| Crystal | Case | Functional | Remark | C_Q(¹¹⁵In) [MHz] | Electric field gradient asymmetry parameter |
|---|---|---|---|---|---|
| a-InGaZnO4 cooled at a rate of 3 × 10¹² K/s | In atom (with a share of the trapped electrons; neighbours O at 2.06, 2.21, 2.41 and 2.42 Å; nearest metal In at 2.85 Å; 2.13 Å from the defect) at an O vacancy holding one H (charge -1; as H on metal; the missing O was bonded to 2 In, 1 Ga and 1 Zn; nearest metals In at 1.3 Å, In at 2.1 Å, Ga at 2.3 Å, Zn at 2.7 Å and Ga at 3.4 Å) | HSE06 on r2SCAN geometries | such values missed their lab check, which had only other elements; a learned potential made the glass; metals trap two of the electrons, and in HSE06 such forms are almost never as stable as charge +1; the sign means little, as η is near 1 | -368 | 0.99 |